Simulation summary

Within HSE, K14TlY10Sc5S30 in C2 is found to have a computed least direct gap of 3.19 eV.